Calculated properties

| Crystal | Case | Method | Remark | Result |
|---|---|---|---|---|
| a-InGaZnO (In:Ga:Zn = 3:1:1) | In atom (bonded to 6 O; 2.89 Å from the defect) at interstitial H (charge +1; as a hydroxyl; nearest metals In at 2.4 Å, In at 2.8 Å, Zn at 2.8 Å, In at 2.8 Å and In at 2.9 Å) | r²SCAN | not checked against measurements; a learned potential made the glass; without the cell's charged background, about 0.2 eV higher per unit of positive charge; with the core hole its sign may differ | initial-state In 1s core-level shift (CLS) from the mean In binding energy in the defect-free film 0.10 eV; In 1s binding energy shift in the initial-state approximation, relative to the same atom without the defect 0.18 eV |
| amorphous In-Ga-O with In:Ga = 3:1 | In atom (bonded to 6 O; 3.46 Å from the defect) at interstitial H (charge -1; as a hydroxyl; nearest metals In at 2.6 Å, In at 2.6 Å, In at 3.2 Å, Ga at 3.2 Å and In at 3.3 Å) | r²SCAN | not checked against measurements; a learned potential made the glass; it may ionize in a larger cell; metals trap two of the electrons, and in HSE06 such forms are almost never as stable as charge +1; without the cell's charged background, about 0.2 eV higher per unit of positive charge; with the core hole its sign may differ | initial-state In 1s core-level shift (CLS) from the mean In binding energy in the defect-free film -0.23 eV; In 1s binding energy shift in the initial-state approximation, relative to the same atom without the defect 0.05 eV |
| a-InGaZnO (In:Ga:Zn = 2:1:3) | In atom (bonded to 6 O; 2.67 Å from the defect) at interstitial H (charge +1; as a hydroxyl; nearest metals Zn at 2.5 Å, In at 2.7 Å, In at 2.7 Å, In at 2.7 Å and Zn at 2.9 Å) | r²SCAN | not checked against measurements; a learned potential made the glass; includes a lasting rearrangement of the glass; without the cell's charged background, about 0.2 eV higher per unit of positive charge; with the core hole its sign may differ | initial-state In 1s core-level shift (CLS) from the mean In binding energy in the defect-free film -0.20 eV; In 1s binding energy shift in the initial-state approximation, relative to the same atom without the defect 0.04 eV |
| a-InGaZnO (In:Ga:Zn = 2:3:1) | In atom (bonded to 6 O; 3.54 Å from the defect) at an O vacancy (charge +2; the missing O was bonded to 2 In, 1 Ga and 1 Zn; nearest metals Ga at 1.7 Å, Zn at 2.1 Å, In at 2.4 Å, In at 2.5 Å and In at 3.5 Å) | r²SCAN | not checked against measurements; a learned potential made the glass; includes a lasting rearrangement of the glass; without the cell's charged background, about 0.2 eV higher per unit of positive charge; with the core hole its sign may differ | initial-state In 1s core-level shift (CLS) from the mean In binding energy in the defect-free film -0.39 eV; In 1s binding energy shift in the initial-state approximation, relative to the same atom without the defect 0.00 eV |
| low-density a-InGaZnO4 (ρ = 5.53 g/cm³) | In atom (bonded to 5 O; 2.58 Å from the defect) at interstitial H (charge +1; as a hydroxyl; nearest metals In at 2.6 Å, In at 2.6 Å, In at 2.7 Å, Ga at 2.8 Å and Ga at 2.8 Å) | r²SCAN | not checked against measurements; a learned potential made the glass; includes a lasting rearrangement of the glass; without the cell's charged background, about 0.2 eV higher per unit of positive charge; with the core hole its sign may differ | initial-state In 1s core-level shift (CLS) from the mean In binding energy in the defect-free film 0.64 eV; In 1s binding energy shift in the initial-state approximation, relative to the same atom without the defect 0.22 eV |
| amorphous In-Ga oxide (In:Ga = 1:1) | In atom (bonded to 6 O; 3.43 Å from the defect) at interstitial H (charge -1; as H on metal; nearest metals Ga at 1.7 Å, In at 2.0 Å, Ga at 3.3 Å, In at 3.3 Å and In at 3.4 Å) | r²SCAN | not checked against measurements; a learned potential made the glass; usually not the lowest form at this charge; without the cell's charged background, about 0.2 eV higher per unit of positive charge; with the core hole its sign may differ | initial-state In 1s core-level shift (CLS) from the mean In binding energy in the defect-free film -0.29 eV; In 1s binding energy shift in the initial-state approximation, relative to the same atom without the defect -0.25 eV |
| a-InGaZnO (In:Ga:Zn = 3:1:2) | In atom (neighbours O at 2.11, 2.11, 2.13, 2.13 and 2.28 Å; nearest metal Zn at 3.02 Å), quenched sample no. 4, free of defects | r²SCAN | not checked against measurements; a learned potential made the glass | initial-state In 1s core-level shift (CLS) from the mean In binding energy in the defect-free film 0.30 eV |
| amorphous In2O3 | In atom (bonded to 6 O; to 5 O without the defect; 3.70 Å from the defect) at an O vacancy holding two H (charge +2; as one H on metal and a hydroxyl; the missing O was bonded to 4 In; nearest metals In at 1.9 Å, In at 2.2 Å, In at 2.3 Å, In at 2.5 Å and In at 3.7 Å) | r²SCAN | not checked against measurements; a learned potential made the glass; without the cell's charged background, about 0.2 eV higher per unit of positive charge; with the core hole its sign may differ | initial-state In 1s core-level shift (CLS) from the mean In binding energy in the defect-free film -0.35 eV; In 1s binding energy shift in the initial-state approximation, relative to the same atom without the defect 0.06 eV |
| amorphous In-Zn-O with In:Zn = 1:3 | In atom (bonded to 6 O; to 5 O without the defect; 2.72 Å from the defect) at an O vacancy (charge +2; the missing O was bonded to 2 In and 1 Zn; nearest metals In at 2.3 Å, Zn at 2.3 Å, In at 2.7 Å, Zn at 2.8 Å and Zn at 2.9 Å) | r²SCAN | not checked against measurements; a learned potential made the glass; without the cell's charged background, about 0.2 eV higher per unit of positive charge; with the core hole its sign may differ | initial-state In 1s core-level shift (CLS) from the mean In binding energy in the defect-free film 0.13 eV; In 1s binding energy shift in the initial-state approximation, relative to the same atom without the defect 0.44 eV |
| a-InGaZnO (In:Ga:Zn = 2:1:1) | In atom (bonded to 6 O; 3.38 Å from the defect) at an O vacancy holding one H (charge +1; as H on metal; the missing O was bonded to 1 In, 1 Ga and 2 Zn; nearest metals In at 1.9 Å, Zn at 2.0 Å, Zn at 2.1 Å, Ga at 2.2 Å and Ga at 3.6 Å) | r²SCAN | not checked against measurements; a learned potential made the glass; without the cell's charged background, about 0.2 eV higher per unit of positive charge; with the core hole its sign may differ | initial-state In 1s core-level shift (CLS) from the mean In binding energy in the defect-free film -0.61 eV; In 1s binding energy shift in the initial-state approximation, relative to the same atom without the defect 0.13 eV |
| a-InGaZnO (In:Ga:Zn = 4:2:3) | In atom (bonded to 5 O; 3.88 Å from the defect) at an O vacancy holding two H (charge +2; as one H on metal and a hydroxyl; the missing O was bonded to 3 In and 1 Zn; nearest metals In at 2.0 Å, Zn at 2.1 Å, In at 2.3 Å, In at 2.7 Å and Ga at 3.1 Å) | r²SCAN | not checked against measurements; a learned potential made the glass; without the cell's charged background, about 0.2 eV higher per unit of positive charge; with the core hole its sign may differ | initial-state In 1s core-level shift (CLS) from the mean In binding energy in the defect-free film 0.11 eV; In 1s binding energy shift in the initial-state approximation, relative to the same atom without the defect -0.22 eV |
| a-InGaZnO (In:Ga:Zn = 4:1:1) | In atom (bonded to 5 O; 2.92 Å from the defect) at an O vacancy holding two H (charge +2; as one H on metal and a hydroxyl; the missing O was bonded to 3 In and 1 Ga; nearest metals In at 2.2 Å, In at 2.2 Å, In at 2.3 Å, Ga at 2.4 Å and In at 3.1 Å) | r²SCAN | not checked against measurements; a learned potential made the glass; without the cell's charged background, about 0.2 eV higher per unit of positive charge; with the core hole its sign may differ | initial-state In 1s core-level shift (CLS) from the mean In binding energy in the defect-free film -0.04 eV; In 1s binding energy shift in the initial-state approximation, relative to the same atom without the defect 0.12 eV |